| formula | space group | theory | remark | magnetic moment [μB per atom] |
|---|---|---|---|---|
| Ca1 Hf1 O3 | R3c | r²SCAN | - | 0.00 |
| Gd2ZrO5 | Cmcm | r2SCAN+rVV10 | - | 0.00 |
| cubic antiperovskite Sr3SiO | - | r2SCAN+rVV10 | - | 0.00 |
| C3 Ca2 P2 Sr2 Yb1 | Pnma | r²SCAN | - | 0.00 |
| As2 C7 Zr8 | P-3m1 | r²SCAN | - | 0.00 |
| RhIr2 | P-3m1 | r²SCAN | - | 0.00 |
| Br7 F9 Pt4 | Pm | rev-vdW-DF2 | - | 0.00 |
| Ge7 S3 | P-3 | HSE06 | - | 0.00 |
| Mn1 Nb3 O6 | P6322 | r²SCAN | - | 0.47 |
| K1 N16 Si8 Ti1 W3 | P63/mmc | r²SCAN | - | 0.00 |
| Cs1 Ge12 La5 Ni12 | P4/mmm | r²SCAN | - | 0.00 |
| Ac4 Rb1 S2 Sb3 | R3m | r2SCAN+rVV10 | - | 0.00 |
| O7 Pb1 V2 | P21 | r2SCAN+U | - | 0.00 |
| Cs3 O4 Rb1 S1 Te1 | Pmc21 | HSE06 | - | 0.00 |
| Li2VF6 | P42/mnm | r2SCAN+rVV10 | the magnetic order is undecided | 0.11 |
| 3R-InSe | - | r2SCAN+rVV10 | - | 0.00 |
| Cu2 Ge1 Hg1 S3 Te1 | Cm | r²SCAN | - | 0.00 |
| Ag1 Ba1 La1 Te3 | Cmcm | r2SCAN+rVV10 | - | 0.00 |
| Ba1 K1 La1 O12 Sr1 Ti4 | Pmm2 | HSE06 | - | 0.00 |
| Ga1 Li1 Pt2 | P4/mmm | r²SCAN | - | 0.00 |
| Cd3 Sn1 | Pmmn | r²SCAN | - | 0.00 |
| CsHf4Nb4Si8Sb4Te4 | Cmmm | r2SCAN+rVV10 | - | 0.00 |
| Al2 Be1 N4 Sn1 | Pc | r²SCAN | - | 0.00 |
| B7 Sc2 W5 | Cmcm | r²SCAN | - | 0.00 |
| Au1 Sc1 Si1 | F-43m | r²SCAN | - | 0.00 |
| K3 Pt4 Sn4 | I-43m | r²SCAN | - | 0.00 |
| F6 Na1 O2 Rb1 Sn2 | Pnma | HSE06 | - | 0.00 |
| Ac2 Sb1 Te1 | P4/mmm | r2SCAN+rVV10 | - | 0.00 |
| Ca1 O9 Sr3 Ta2 | P21/c | r²SCAN | - | 0.00 |
| I1 S2 Sn1 Y1 | Pnma | r2SCAN+rVV10 | - | 0.00 |
| Th2S3-type Ti2O3 | - | r2SCAN+U | - | 0.00 |
| Hf4Ta3Sn2C6 | P-3m1 | r²SCAN | - | 0.00 |